{"formula": "clean C54-TiSi2(001) slab", "case": "surface Si atom (bonded to 2 Si and 4 Ti, and to C of the adsorbate; 0.1 Å above the adsorbate-free surface's top heavy atom) beside intact adsorbed pyrrole, surface concentration Γ = 0.64 nm⁻²", "xc": "r²SCAN ΔSCF on r²SCAN+rVV10 geometries", "remark": "its lab check passed, but had no case like this; the thin slab distorts; the surface is metastable, as it has a lower form", "core-level Si 2p3/2 binding energy (from the Fermi level, calibrated to one measured line) [eV]": 99.27, "core-level Si 2p3/2 binding-energy shift (relative to the substrate's own line) [eV]": 0.30, "initial-state part of the Si 2p3/2 shift (relative to the substrate's own line) [eV]": 0.25, "final-state (screening) part of the Si 2p3/2 shift (relative to the substrate's own line) [eV]": 0.05}
{"formula": "bare NiSi(010), in the setting Pnma, whose b is the shortest axis", "case": "surface Si atom (bonded to 4 Ni, and to S of the adsorbate; level with the adsorbate-free surface's top heavy atom) beside reacted MeSH (split into CH3S (on Si) and H (on Si)), coverage 0.89 per nm²", "xc": "PBEsol ΔSCF on r²SCAN+rVV10 geometries", "remark": "its lab check passed, but had no case like this; the thin slab distorts; the surface is metastable, as it has a lower form; other products may be lower", "core-level Si 2p3/2 binding energy (from the Fermi level, calibrated to one measured line) [eV]": 99.66, "core-level Si 2p3/2 binding-energy shift (relative to the substrate's own line) [eV]": -0.11}